First-principles data

Task: estimate the MACE-MPA-0 (machine-learned potential) result for rhombohedral WTi5 [R32].
Answer: volume 17 Å³/atom